Relaxed structures from a DFT study of H on N's site at the threading mixed (a+c) dislocation in AlN (P63mc)

They can include metastable forms and reference structures, such as a clean host or a free molecule. Learned potentials proposed many of the starting structures, and made any amorphous part.

The defect in the dipole's cell (Al336HN335), relaxed in r2SCAN:
672
Lattice="18.421 -18.8895 1.8583 18.7425 18.8895 -2.6399 0 0 9.9566" pbc="T T T"
N 13.588 11.786 -1.657
N 22.902 11.657 -1.539
Al 27.488 7.235 -1.415
N 16.728 11.743 -1.431
N 19.846 11.697 -1.408
Al 25.941 9.855 -1.27
N 21.578 14.377 -1.265
N 15.414 14.522 -1.304
N 18.513 14.42 -1.215
Al 26.066 4.581 -1.06
Al 24.435 7.209 -1.085
Al 13.519 9.933 -1.124
Al 15.117 7.202 -0.985
Al 22.88 9.873 -0.996
Al 24.469 12.522 -1.014
N 20.4 17.102 -0.954
Al 23.032 4.523 -0.853
Al 18.263 7.214 -0.876
Al 21.369 7.202 -0.91
Al 16.666 9.92 -0.916
Al 19.795 9.895 -0.879
Al 15.179 12.684 -0.879
N 17.321 17.161 -0.926
Al 27.884 2.031 -0.799
Al 16.833 4.516 -0.794
Al 19.955 4.519 -0.773
Al 18.322 12.603 -0.765
Al 21.419 12.571 -0.808
Al 31.395 1.231 -0.667
Al 24.828 1.861 -0.701
Al 29.547 -0.49 -0.552
Al 34.481 0.973 -0.623
Al 18.672 1.821 -0.585
Al 21.755 1.822 -0.619
Al 17.018 15.338 -0.554
Al 20.099 15.287 -0.552
Al 26.596 -0.764 -0.442
N 31.872 4.671 -0.306
Al 18.916 18.013 -0.246
Al 28.338 -3.329 -0.118
Al 9.44 0.456 -0.066
Al 33.41 3.695 -0.09
N 7.096 4.418 -0.007
Al 6.553 0.78 0.063
Al 3.495 0.868 0.076
Al 13.177 -3.682 0.234
N 28.98 4.641 0.318
N 8.835 7.103 0.31
Al 5.431 3.539 0.396
N 10.377 4.275 0.489
N 27.439 7.25 0.464
N 10.405 9.91 0.467
N 8.723 -4.668 0.636
Al 8.621 3.437 0.61
N 25.901 9.881 0.614
Al 11.769 -6.376 0.708
Al 30.499 -6.118 0.741
Al 30.55 3.874 0.728
Al 7.195 6.211 0.706
N 11.968 7.12 0.67
N 7.177 -7.277 0.794
N 26.052 4.558 0.821
N 24.415 7.211 0.801
N 13.548 9.915 0.794
Al 29.017 6.399 0.879
N 15.135 7.184 0.928
N 22.856 9.888 0.896
N 24.42 12.561 0.873
Al 10.258 -9.023 0.974
Al 10.276 -3.877 1.002
N 32.653 -1.606 0.974
N 13.677 4.414 0.972
N 23.041 4.509 1.039
N 18.273 7.206 1.028
N 21.367 7.2 0.986
Al 27.474 9.005 1.038
N 16.676 9.919 0.992
N 19.788 9.903 1.021
N 15.186 12.679 1.037
N 27.934 1.951 1.087
N 16.854 4.493 1.113
N 19.972 4.506 1.127
Al 10.363 6.129 1.054
N 18.309 12.62 1.139
N 21.386 12.597 1.089
Al 8.748 -6.417 1.205
N 5.831 -4.576 1.174
N 31.421 1.37 1.228
N 24.859 1.829 1.198
Al 11.942 8.973 1.217
Al 32.37 -3.45 1.325
N 29.546 -0.537 1.317
N 34.498 1.033 1.28
N 12.498 1.616 1.333
N 15.601 1.765 1.314
N 18.694 1.802 1.317
N 21.78 1.804 1.281
Al 25.983 6.345 1.3
N 20.057 15.324 1.348
N 26.632 -0.818 1.448
Al 27.621 3.741 1.373
Al 13.558 6.259 1.431
Al 24.413 8.984 1.371
Al 13.579 11.72 1.429
N 16.999 15.363 1.356
N 7.798 -1.968 1.504
N 20.507 -0.906 1.515
N 23.58 -0.896 1.481
Al 12.158 3.443 1.547
Al 22.93 6.305 1.54
Al 15.095 9.004 1.488
N 4.733 -1.834 1.617
N 11.317 -1.329 1.634
N 14.346 -0.993 1.634
N 17.428 -0.917 1.562
Al 34.277 -0.798 1.649
Al 24.612 3.635 1.624
Al 16.72 6.31 1.608
Al 19.842 6.31 1.637
Al 18.233 9.008 1.6
Al 21.34 8.987 1.561
Al 16.722 11.718 1.633
Al 22.921 11.65 1.55
N 22.322 -14.388 1.719
N 19.204 -14.342 1.735
Al 7.391 -3.75 1.734
N 19.227 -3.613 1.742
N 22.311 -3.617 1.707
N 25.412 -3.591 1.742
N 28.491 -3.437 1.715
Al 15.319 3.584 1.721
Al 21.546 3.612 1.742
Al 19.847 11.682 1.672
N 18.88 18.055 1.652
Al 31.308 -0.541 1.759
N 9.413 0.488 1.796
Al 26.463 1.004 1.845
Al 18.449 3.613 1.774
N 33.385 3.777 1.782
Al 21.57 14.355 1.821
Al 15.406 14.456 1.821
N 16.149 -14.277 1.889
N 20.929 -11.689 1.874
N 24.078 -11.735 1.934
N 22.544 -9.022 1.929
N 20.929 -6.319 1.863
N 24.05 -6.323 1.89
N 16.166 -3.634 1.859
Al 23.363 0.921 1.911
Al 29.572 1.363 1.889
Al 18.504 14.39 1.866
Al 18.836 -17.982 1.965
N 17.833 -11.649 1.973
N 19.426 -8.995 1.955
N 17.837 -6.31 1.954
Al 4.408 -3.644 1.993
N 6.562 0.82 1.953
Al 14.123 0.836 2.011
N 3.515 0.898 1.974
Al 17.191 0.899 1.987
Al 20.273 0.908 1.961
Al 33.033 1.994 2.041
N 16.341 -8.982 2.128
N 25.69 -9.027 2.054
N 27.208 -6.266 2.068
N 13.15 -3.758 2.101
Al 25.169 -1.76 2.142
Al 28.263 -1.643 2.102
Al 17.316 17.125 2.149
Al 20.384 17.074 2.125
Al 20.73 -15.298 2.223
N 14.768 -11.612 2.246
N 14.776 -6.343 2.182
Al 19.004 -1.802 2.197
Al 22.082 -1.799 2.158
Al 11.172 0.525 2.181
Al 17.66 -15.264 2.304
Al 15.939 -1.824 2.279
Al 9.487 -1.484 2.337
Al 6.348 -1.016 2.288
N 5.454 3.575 2.304
Al 22.472 -12.617 2.429
N 13.268 -8.976 2.446
Al 17.73 -4.508 2.446
Al 20.793 -4.508 2.361
Al 23.896 -4.499 2.367
Al 27.078 -4.401 2.449
Al 12.896 -1.968 2.396
Al 3.251 -0.923 2.351
Al 19.371 -12.584 2.454
Al 20.979 -9.905 2.509
Al 19.398 -7.202 2.517
Al 22.496 -7.214 2.48
N 8.637 3.442 2.5
N 30.417 3.713 2.497
Al 16.317 -12.542 2.643
Al 17.898 -9.883 2.617
Al 24.101 -9.928 2.554
Al 25.636 -7.191 2.578
N 11.717 -6.345 2.587
N 30.437 -6.266 2.615
N 7.223 6.228 2.617
N 11.728 -11.601 2.663
Al 16.341 -7.206 2.688
Al 14.715 -4.553 2.651
Al 8.193 1.598 2.657
Al 5.113 1.745 2.667
Al 2.03 1.802 2.674
Al 27.243 -9.947 2.753
N 10.149 -3.66 2.773
Al 31.962 4.607 2.808
N 28.958 6.363 2.76
Al 14.84 -9.859 2.877
N 10.208 -8.998 2.855
Al 28.78 -7.148 2.889
N 27.426 8.981 2.921
Al 13.297 -12.488 3.035
Al 13.297 -7.212 3.009
N 10.418 6.13 2.977
N 8.693 -6.363 3.083
Al 11.706 -4.557 3.104
Al 30.734 -4.403 3.056
Al 7.1 4.379 3.056
N 11.972 8.967 3.137
N 32.389 -3.374 3.223
N 27.524 3.666 3.239
N 25.931 6.311 3.186
Al 11.79 -9.858 3.263
N 13.584 6.247 3.342
N 24.375 8.967 3.26
N 13.571 11.774 3.33
N 12.14 3.453 3.44
Al 29.087 4.619 3.433
N 22.891 6.281 3.434
Al 8.805 7.092 3.373
N 15.102 9.015 3.4
N 22.902 11.656 3.44
Al 10.266 -7.251 3.45
N 34.265 -0.749 3.541
N 24.55 3.592 3.516
N 16.714 6.3 3.514
N 19.818 6.294 3.537
N 18.229 9.009 3.503
N 21.32 8.982 3.457
Al 10.368 9.907 3.542
N 16.727 11.736 3.542
N 7.292 -3.664 3.6
N 31.317 -0.551 3.632
N 15.298 3.564 3.628
N 21.5 3.581 3.641
Al 10.419 4.302 3.575
Al 27.487 7.235 3.563
N 19.845 11.695 3.571
N 26.425 0.951 3.747
N 18.416 3.589 3.678
Al 11.948 7.131 3.73
Al 25.94 9.855 3.708
N 21.576 14.376 3.716
N 15.388 14.48 3.724
Al 8.843 -4.627 3.754
N 23.318 0.882 3.812
N 29.534 1.3 3.778
N 18.506 14.415 3.77
N 18.857 -17.947 3.866
Al 7.226 -7.26 3.891
N 4.343 -3.597 3.884
N 14.097 0.801 3.907
N 17.156 0.866 3.886
N 20.232 0.874 3.862
N 33.026 2.042 3.924
Al 26.068 4.577 3.919
Al 24.436 7.208 3.893
Al 13.506 9.933 3.868
N 25.145 -1.798 4.043
N 28.253 -1.713 4.011
Al 32.686 -1.639 4.037
Al 13.654 4.457 4.033
Al 15.115 7.201 3.997
Al 22.88 9.872 3.983
Al 24.468 12.522 3.965
N 20.401 17.099 4.027
N 20.748 -15.27 4.126
N 18.965 -1.835 4.095
N 22.049 -1.832 4.058
N 11.154 0.556 4.056
Al 23.035 4.52 4.125
Al 18.264 7.212 4.103
Al 21.37 7.201 4.069
Al 16.667 9.915 4.064
Al 19.795 9.893 4.101
Al 15.166 12.637 4.111
N 17.32 17.154 4.054
N 17.667 -15.229 4.199
N 15.899 -1.863 4.175
N 9.43 -1.378 4.239
N 6.293 -0.961 4.19
Al 27.894 2.02 4.184
Al 16.834 4.515 4.185
Al 19.957 4.518 4.206
Al 18.318 12.597 4.217
Al 21.417 12.57 4.171
N 22.485 -12.594 4.331
Al 5.847 -4.599 4.272
N 17.688 -4.536 4.339
N 20.767 -4.531 4.26
N 23.89 -4.523 4.271
N 12.877 -2.024 4.275
N 3.201 -0.876 4.251
Al 31.403 1.228 4.31
Al 24.839 1.851 4.277
N 19.371 -12.563 4.35
N 20.973 -9.897 4.409
N 19.372 -7.211 4.413
N 22.486 -7.221 4.384
N 27.084 -4.449 4.379
Al 29.58 -0.521 4.413
Al 34.499 0.985 4.358
Al 12.5 1.681 4.403
Al 15.586 1.795 4.389
Al 18.675 1.82 4.393
Al 21.761 1.82 4.359
Al 17.008 15.332 4.438
Al 20.094 15.285 4.43
N 16.3 -12.517 4.529
N 17.876 -9.875 4.509
N 24.111 -9.924 4.461
N 25.641 -7.208 4.492
N 14.652 -4.589 4.534
Al 26.649 -0.809 4.522
N 8.143 1.663 4.548
Al 17.369 -17.039 4.589
N 16.298 -7.219 4.577
Al 7.746 -2.043 4.604
Al 17.414 -0.893 4.64
Al 20.492 -0.888 4.592
Al 23.572 -0.876 4.56
N 1.99 1.845 4.573
N 5.073 1.793 4.566
N 27.269 -9.957 4.672
Al 4.707 -1.867 4.695
Al 11.289 -1.21 4.731
Al 14.334 -0.951 4.71
N 31.877 4.679 4.673
Al 18.914 18.01 4.733
Al 19.243 -14.374 4.817
Al 22.344 -14.416 4.793
N 14.801 -9.864 4.763
N 28.796 -7.164 4.795
Al 19.218 -3.596 4.821
Al 22.304 -3.598 4.781
Al 25.427 -3.563 4.799
N 13.253 -12.502 4.913
N 13.239 -7.239 4.892
Al 20.922 -6.305 4.941
N 30.351 -4.334 4.919
Al 16.167 -3.608 4.944
Al 9.441 0.456 4.912
Al 33.412 3.7 4.888
Al 16.21 -14.315 4.982
Al 20.945 -11.7 4.952
Al 24.073 -11.746 5.003
Al 19.437 -8.992 5.036
Al 22.539 -9.017 5.003
Al 17.843 -6.297 5.038
Al 24.034 -6.306 4.965
N 11.62 -4.636 4.972
Al 28.622 -3.472 4.954
Al 6.555 0.781 5.042
N 7.099 4.421 4.972
Al 17.869 -11.662 5.06
N 11.742 -9.88 5.144
Al 25.669 -9.024 5.118
Al 27.17 -6.248 5.128
Al 3.5 0.869 5.054
Al 16.369 -8.98 5.217
Al 13.177 -3.683 5.212
Al 14.825 -11.632 5.339
N 10.207 -7.282 5.33
Al 14.798 -6.323 5.276
N 28.975 4.648 5.293
N 8.838 7.111 5.292
Al 5.433 3.541 5.375
N 27.437 7.253 5.443
Al 13.312 -8.988 5.541
Al 30.345 -6.172 5.48
N 10.378 4.278 5.469
N 10.405 9.934 5.463
N 8.722 -4.668 5.615
Al 8.623 3.439 5.589
N 11.967 7.128 5.648
N 25.899 9.883 5.593
Al 11.768 -6.376 5.686
Al 30.549 3.894 5.698
Al 7.197 6.214 5.686
Al 11.787 -11.628 5.762
N 7.177 -7.277 5.772
N 26.051 4.56 5.799
N 24.414 7.212 5.779
N 13.518 9.962 5.781
N 32.667 -1.578 5.946
Al 29.016 6.405 5.859
N 15.127 7.198 5.908
N 22.854 9.89 5.875
N 24.416 12.562 5.852
Al 10.258 -9.023 5.953
Al 10.276 -3.877 5.981
N 13.677 4.418 5.95
N 23.04 4.51 6.017
Al 10.364 6.133 6.033
N 18.271 7.21 6.006
N 21.366 7.202 5.964
Al 27.473 9.008 6.016
N 16.669 9.928 5.97
N 19.783 9.906 6
N 15.155 12.667 6.012
Al 32.352 -3.393 6.149
N 27.938 1.954 6.068
N 16.852 4.498 6.092
N 19.971 4.507 6.105
N 18.291 12.621 6.118
N 21.379 12.598 6.067
Al 8.748 -6.417 6.183
N 5.83 -4.576 6.153
N 31.43 1.362 6.209
N 24.858 1.83 6.174
Al 11.937 8.984 6.199
N 29.557 -0.544 6.289
N 34.505 1.03 6.266
N 12.499 1.617 6.311
N 15.601 1.767 6.292
N 18.694 1.803 6.295
N 21.78 1.805 6.259
Al 25.982 6.346 6.278
Al 24.411 8.985 6.35
N 20.027 15.322 6.327
N 16.912 15.358 6.327
N 26.635 -0.824 6.414
Al 27.621 3.745 6.35
Al 13.556 6.264 6.41
Al 13.499 11.814 6.373
N 17.334 -16.994 6.488
N 7.798 -1.968 6.483
N 17.429 -0.916 6.54
N 20.508 -0.904 6.492
N 23.582 -0.894 6.458
Al 12.158 3.445 6.525
Al 22.928 6.307 6.518
Al 15.08 9.03 6.462
Al 21.337 8.99 6.54
Al 22.916 11.653 6.529
N 4.733 -1.835 6.596
N 11.318 -1.328 6.613
N 14.347 -0.992 6.612
Al 34.281 -0.797 6.636
Al 24.611 3.636 6.601
Al 16.715 6.317 6.585
Al 19.84 6.312 6.616
Al 18.227 9.013 6.578
Al 16.699 11.727 6.618
N 18.855 18.049 6.629
N 22.325 -14.386 6.697
N 19.207 -14.34 6.713
Al 7.39 -3.75 6.713
N 19.229 -3.612 6.719
N 22.316 -3.614 6.683
N 25.425 -3.582 6.704
Al 31.313 -0.524 6.745
Al 15.318 3.586 6.7
Al 21.545 3.613 6.72
Al 19.836 11.687 6.651
Al 15.248 14.453 6.739
N 20.93 -6.318 6.841
N 16.167 -3.633 6.837
N 9.413 0.489 6.774
Al 26.461 1.006 6.811
Al 18.448 3.615 6.752
N 33.387 3.776 6.759
Al 18.453 14.394 6.84
Al 21.552 14.357 6.799
Al 18.846 -17.978 6.944
N 16.152 -14.275 6.868
N 20.931 -11.687 6.852
N 24.08 -11.733 6.912
N 19.427 -8.994 6.933
N 22.545 -9.02 6.907
N 17.838 -6.309 6.933
N 24.053 -6.32 6.872
N 28.574 -3.45 6.858
N 6.563 0.821 6.932
Al 20.273 0.909 6.938
Al 23.361 0.923 6.888
Al 29.579 1.378 6.864
N 17.834 -11.648 6.951
N 25.691 -9.024 7.03
N 27.199 -6.258 7.038
Al 4.406 -3.644 6.973
Al 14.123 0.837 6.989
N 3.517 0.897 6.953
Al 17.19 0.9 6.964
Al 33.037 1.995 7.017
N 16.342 -8.981 7.106
N 13.15 -3.757 7.079
Al 22.082 -1.797 7.133
Al 25.165 -1.754 7.114
Al 28.245 -1.6 7.076
Al 17.281 17.117 7.128
Al 20.367 17.074 7.102
Al 20.733 -15.296 7.202
N 14.77 -11.609 7.223
N 14.777 -6.342 7.16
Al 19.005 -1.801 7.174
Al 11.173 0.526 7.159
Al 17.664 -15.26 7.283
Al 20.795 -4.507 7.337
Al 23.896 -4.495 7.336
Al 15.94 -1.823 7.257
Al 9.486 -1.483 7.315
Al 6.348 -1.016 7.266
Al 3.25 -0.924 7.33
N 5.456 3.576 7.283
Al 19.373 -12.583 7.433
Al 22.474 -12.615 7.407
N 13.268 -8.975 7.424
N 30.376 -6.109 7.416
Al 17.73 -4.507 7.423
Al 27.021 -4.413 7.42
Al 12.896 -1.968 7.374
Al 20.98 -9.904 7.487
Al 24.103 -9.927 7.532
Al 19.399 -7.201 7.495
Al 22.497 -7.212 7.459
N 8.638 3.444 7.48
N 30.416 3.711 7.464
Al 16.318 -12.54 7.621
N 11.728 -11.599 7.642
Al 17.898 -9.882 7.595
Al 25.637 -7.192 7.562
N 11.717 -6.344 7.565
Al 14.715 -4.553 7.629
Al 8.194 1.599 7.636
Al 5.113 1.745 7.645
N 7.228 6.234 7.596
Al 27.244 -9.935 7.739
Al 16.342 -7.205 7.667
Al 30.203 -4.229 7.694
Al 2.031 1.801 7.652
N 28.959 6.362 7.739
N 10.207 -8.997 7.833
Al 28.796 -7.093 7.845
N 10.148 -3.66 7.752
Al 31.961 4.603 7.785
Al 14.841 -9.857 7.856
N 27.426 8.981 7.9
Al 13.299 -12.483 8.014
Al 13.297 -7.211 7.987
N 32.065 -3.487 8.02
Al 7.101 4.382 8.034
N 10.42 6.135 7.955
N 8.692 -6.362 8.062
Al 11.705 -4.556 8.082
N 11.979 8.976 8.115
Al 11.79 -9.856 8.241
N 27.523 3.674 8.216
N 25.93 6.314 8.164
N 24.375 8.968 8.238
N 13.584 6.25 8.321
Al 10.265 -7.25 8.429
N 12.14 3.455 8.417
Al 29.091 4.617 8.413
N 22.89 6.283 8.412
Al 8.811 7.102 8.35
N 15.109 9.017 8.37
N 21.319 8.983 8.435
N 34.208 -0.784 8.525
N 24.547 3.598 8.492
N 16.714 6.301 8.49
N 19.818 6.295 8.515
N 18.229 9.012 8.481
Al 10.393 9.947 8.512
N 7.288 -3.664 8.579
N 31.28 -0.553 8.619
N 15.297 3.565 8.606
N 21.498 3.583 8.619
Al 10.419 4.305 8.552
Al 8.84 -4.626 8.733
N 26.407 0.971 8.715
N 18.415 3.59 8.655
Al 11.949 7.136 8.709
N 18.859 -17.949 8.845
N 20.228 0.875 8.839
N 23.31 0.886 8.79
N 29.527 1.317 8.754
Al 7.223 -7.258 8.87
N 4.332 -3.597 8.863
N 14.096 0.802 8.884
N 17.154 0.866 8.864
N 33.018 2.038 8.898
N 22.037 -1.831 9.035
N 25.121 -1.79 9.019
Al 32.602 -1.683 9.031
N 28.182 -1.622 8.965
N 11.153 0.556 9.034
Al 13.653 4.458 9.011
N 20.749 -15.27 9.104
N 18.96 -1.835 9.073
N 17.669 -15.229 9.178
N 20.755 -4.533 9.236
N 23.854 -4.524 9.242
N 15.896 -1.863 9.153
N 9.428 -1.378 9.217
N 6.288 -0.961 9.169
N 3.19 -0.878 9.23
N 19.372 -12.563 9.329
N 22.487 -12.593 9.31
Al 5.84 -4.597 9.251
N 17.684 -4.537 9.316
N 26.956 -4.45 9.314
H 29.73 -4.096 9.293
N 12.876 -2.023 9.253
N 20.974 -9.897 9.387
N 24.116 -9.921 9.44
N 19.372 -7.212 9.391
N 22.487 -7.223 9.362
Al 12.499 1.682 9.381
Al 15.584 1.796 9.367
N 16.301 -12.517 9.507
N 17.876 -9.876 9.487
N 25.656 -7.204 9.475
N 14.651 -4.59 9.512
Al 23.553 -0.871 9.54
N 8.141 1.662 9.526
N 5.07 1.792 9.544
Al 17.373 -17.039 9.57
N 16.297 -7.219 9.555
Al 7.743 -2.042 9.581
Al 17.411 -0.893 9.618
Al 20.484 -0.887 9.571
N 1.983 1.843 9.551
N 14.801 -9.865 9.742
N 27.283 -9.934 9.655
Al 4.699 -1.866 9.673
Al 11.288 -1.21 9.708
Al 14.333 -0.951 9.689
Al 19.245 -14.374 9.795
Al 22.345 -14.415 9.771
N 28.885 -7.058 9.784
Al 19.212 -3.596 9.8
Al 22.284 -3.597 9.761
Al 25.357 -3.558 9.795
N 13.253 -12.504 9.892
Al 20.945 -11.7 9.931
N 13.239 -7.239 9.871
Al 20.922 -6.306 9.919
Al 24.035 -6.305 9.942
Al 16.165 -3.608 9.923
Al 16.211 -14.315 9.96
Al 17.869 -11.662 10.038
Al 24.075 -11.744 9.981
Al 19.438 -8.992 10.014
Al 22.54 -9.018 9.982
Al 17.843 -6.297 10.016
N 11.62 -4.637 9.95
N 11.742 -9.881 10.122
Al 25.673 -9.019 10.101
Al 27.185 -6.221 10.115
Al 16.369 -8.981 10.195
Al 14.825 -11.633 10.318
N 10.207 -7.282 10.308
Al 14.798 -6.323 10.254
Al 13.312 -8.988 10.519
Al 11.788 -11.628 10.74
N 17.322 -17.003 11.467
